Calculations on the gas-phase dissociative electron attachment e⁻ + SnCl2I2 → SnCl2I⁻ + I with ωB97M-V//ωB97X-D3(BJ) (remark: not checked against measurements) yield a thermochemical reaction threshold ΔE(0 K) of -1.73 eV.

With ωB97M-V//ωB97X-D3(BJ), we obtain for the gas-phase DEA pathway of SiCl(NH2)3 with SiCl(NH2)2⁻ as the ionic fragment and NH2 as the neutral fragment (remark: not checked against measurements) a thermochemical reaction threshold ΔE(0 K) of 3.17 eV.

Calculations on dissociative ionization of gaseous TaFCl into TaCl + F⁺ + 2 e⁻ by electron impact with ωB97M-V//ωB97X-D3(BJ) (remark: not checked against measurements; includes a large, rough spin-orbit shift; a ground state's spin is unsure) yield a thermochemical reaction threshold ΔE(0 K) of 23.88 eV.

Calculations on the gas-phase electron-impact dissociative ionization e + Ta(O)H2 → Ta(O)H⁺ + H + 2e with ωB97M-V//ωB97X-D3(BJ) (remark: not checked against measurements; a ground state's spin is unsure) yield a thermochemical reaction threshold ΔE(0 K) of 11.06 eV.

With PBE0-D3(BJ)//ωB97X-D3(BJ), we obtain for the gas-phase dissociative ionization e⁻ + SiMe2(SiH3) → SiMe(SiH3)⁺ + CH3 + 2 e⁻ (remark: not checked against measurements) a thermochemical reaction threshold ΔE(0 K) of 10.52 eV.

Calculations on the gas-phase dissociative electron attachment e⁻ + RuMeCl2 → RuMeCl⁻ + Cl with CCSD(T)//ωB97X-D3(BJ) (remark: not checked against measurements) yield a thermochemical reaction threshold ΔE(0 K) of 1.47 eV.

With B2GP-PLYP-D3(BJ)//ωB97X-D3(BJ), we obtain for the gas-phase electron-impact dissociative ionization e + SnF2Cl2 → SnFCl2⁺ + F + 2e (remark: not checked against measurements) a thermochemical reaction threshold ΔE(0 K) of 13.60 eV.

Calculations on the gas-phase ion-pair formation e⁻ + RuO2H2 → RuO2H⁺ (rearranged) + H⁻ + e⁻ with CCSD(T)//ωB97X-D3(BJ) (remark: not checked against measurements; some of this molecule's thresholds have a large triples correction) yield a thermochemical reaction threshold ΔE(0 K) of 11.49 eV.

Calculations on the gas-phase dissociative ionization e⁻ + P(SH) → P + SH⁺ + 2 e⁻ with B2GP-PLYP-D3(BJ)//ωB97X-D3(BJ) (remark: not checked against measurements; a ground state's spin is unsure) yield a thermochemical reaction threshold ΔE(0 K) of 12.95 eV.

Calculations on the gas-phase dissociative ionization e⁻ + Nb(NtBu)F2 → NbF2 + NtBu⁺ (rearranged) + 2 e⁻ with ωB97M-V//ωB97X-D3(BJ) (remark: not checked against measurements) yield a thermochemical reaction threshold ΔE(0 K) of 11.09 eV.

Calculations on the gas-phase dissociative electron attachment e⁻ + RuOBr4 → RuBr4 + O⁻ with B2GP-PLYP-D3(BJ)//ωB97X-D3(BJ) (remark: not checked against measurements) yield a thermochemical reaction threshold ΔE(0 K) of 2.50 eV.

Calculations on the gas-phase dissociative electron attachment e⁻ + IrMe(CO) → Ir(CO)⁻ + CH3 with ωB97M-V//ωB97X-D3(BJ) (remark: not checked against measurements; unsure, as CCSD(T) disagrees) yield a thermochemical reaction threshold ΔE(0 K) of 1.35 eV.

Calculations on the gas-phase dissociative ionization e⁻ + H3PO4 → PO(OH)2 + OH⁺ + 2 e⁻ (parent molecule: phosphoric acid) with ωB97M-V//ωB97X-D3(BJ) (remark: not checked against measurements) yield a thermochemical reaction threshold ΔE(0 K) of 18.16 eV.

With r2SCAN-D4//ωB97X-D3(BJ), we obtain for the gas-phase dissociative ionization e⁻ + TaCl4(NEtMe) → TaCl3(NEtMe)⁺ + Cl + 2 e⁻ (remark: not checked against measurements) a thermochemical reaction threshold ΔE(0 K) of 10.12 eV.

With PBE0-D3(BJ)//ωB97X-D3(BJ), we obtain for the dissociation of an isolated InF2(OH) molecule into InF(OH) and F⁻ upon capture of a free electron (remark: not checked against measurements) a thermochemical reaction threshold ΔE(0 K) of 1.06 eV.

Calculations on the gas-phase dissociative electron attachment e⁻ + SiMe(OH) → SiMe⁻ + OH with ωB97M-V//ωB97X-D3(BJ) (remark: not checked against measurements) yield a thermochemical reaction threshold ΔE(0 K) of 4.60 eV.

With B2GP-PLYP-D3(BJ)//ωB97X-D3(BJ), we obtain for the gas-phase electron-impact dissociative ionization e + SF4Br → SF4⁺ + Br + 2e (remark: not checked against measurements; a species has a lower, rearranged form; the neutral has a lower form) a thermochemical reaction threshold ΔE(0 K) of 10.94 eV.

With ωB97M-V//ωB97X-D3(BJ), we obtain for the gas-phase dissociative electron attachment e⁻ + MoSF2 → MoSF + F⁻ (remark: not checked against measurements) a thermochemical reaction threshold ΔE(0 K) of 1.99 eV.

With ωB97M-V//ωB97X-D3(BJ), we obtain for the gas-phase electron-impact dissociative ionization e + SiHCl2I → SiHClI⁺ + Cl + 2e (remark: not checked against measurements) a thermochemical reaction threshold ΔE(0 K) of 12.15 eV.

With ωB97M-V//ωB97X-D3(BJ), we obtain for the gas-phase dissociative ionization e⁻ + Mo(EtCp)2H → Mo(EtCp)2⁺ + H + 2 e⁻ (remark: not checked against measurements) a thermochemical reaction threshold ΔE(0 K) of 8.29 eV.

Calculations on the gas-phase dissociative electron attachment e⁻ + TaCl4(OiPr) → TaCl3(OiPr) + Cl⁻ with PBE0-D3(BJ)//ωB97X-D3(BJ) (remark: not checked against measurements) yield a thermochemical reaction threshold ΔE(0 K) of 0.40 eV.

Calculations on the gas-phase dissociative ionization e⁻ + HfCl(OMe) → Hf(OMe) + Cl⁺ + 2 e⁻ with CCSD(T)//ωB97X-D3(BJ) (remark: not checked against measurements; the spin-orbit correction may lower a closed shell slightly too much) yield a thermochemical reaction threshold ΔE(0 K) of 18.13 eV.

Calculations on the gas-phase DEA reaction MoF3Cl3 + e⁻ → MoF3Cl2⁻ + Cl with ωB97M-V//ωB97X-D3(BJ) (remark: not checked against measurements; unsure, as CCSD(T) disagrees) yield a thermochemical reaction threshold ΔE(0 K) of -2.47 eV.

Calculations on the gas-phase dissociative electron attachment e⁻ + SeH(OiPr) → SeH⁻ + OiPr with ωB97M-V//ωB97X-D3(BJ) (remark: not checked against measurements) yield a thermochemical reaction threshold ΔE(0 K) of 0.08 eV.

Calculations on the polar dissociation of an isolated RuCl3Br molecule to RuCl2Br⁺ and Cl⁻ by electron impact with CCSD(T)//ωB97X-D3(BJ) (remark: not checked against measurements; some of this molecule's thresholds have a large triples correction; a ground state's spin is unsure) yield a thermochemical reaction threshold ΔE(0 K) of 8.24 eV.

With r2SCAN-D4//ωB97X-D3(BJ), we obtain for the gas-phase dissociative electron attachment e⁻ + CHFBr → CFBr⁻ + H (remark: not checked against measurements) a thermochemical reaction threshold ΔE(0 K) of 1.90 eV.

With B2GP-PLYP-D3(BJ)//ωB97X-D3(BJ), we obtain for the gas-phase dissociative ionization e⁻ + SbMe3 → SbMe2⁺ + CH3 + 2 e⁻ (remark: not checked against measurements) a thermochemical reaction threshold ΔE(0 K) of 9.91 eV.

With B2GP-PLYP-D3(BJ)//ωB97X-D3(BJ), we obtain for the gas-phase dissociative ionization e⁻ + HfCp(NH2)2 → HfCp(NH2) + NH2⁺ + 2 e⁻ (remark: not checked against measurements) a thermochemical reaction threshold ΔE(0 K) of 15.55 eV.

Calculations on the gas-phase dissociative electron attachment e⁻ + WO2(NEtMe)2 → WO2(NEtMe)⁻ + NEtMe with PBE0-D3(BJ)//ωB97X-D3(BJ) (remark: not checked against measurements) yield a thermochemical reaction threshold ΔE(0 K) of 2.15 eV.

Calculations on the gas-phase dissociative electron attachment e⁻ + TiMe → Ti⁻ + CH3 with B2GP-PLYP-D3(BJ)//ωB97X-D3(BJ) (remark: not checked against measurements) yield a thermochemical reaction threshold ΔE(0 K) of 2.11 eV.

Calculations on the gas-phase dissociative ionization e⁻ + OAc → CO2 + CH3⁺ + 2 e⁻ (parent molecule: the neutral radical of the acetato ligand) with CCSD(T)//ωB97X-D3(BJ) (remark: not checked against measurements) yield a thermochemical reaction threshold ΔE(0 K) of 9.13 eV.

With ωB97M-V//ωB97X-D3(BJ), we obtain for the gas-phase dissociative electron attachment e⁻ + GeH2Br → GeH2 + Br⁻ (remark: not checked against measurements) a thermochemical reaction threshold ΔE(0 K) of -0.90 eV.